Calculated properties

Crystal  Symmetry  Case  Method  Remark  Ratio of step energies (this one's per length to that of the step along [001])  Step formation energy per length (extrapolated to an isolated step from terraces 6.7 to 14.7 Å wide) [meV/Å]
cubic Ta  Im3̄m  step running along the [11̄1] direction on the (110) facet, no reconstruction, monolayer-high  r2SCAN+rVV10 on rescaled PBEsol geometries  this method missed its lab check; run without spin, though a magnetic state lies lower  1.39  187.5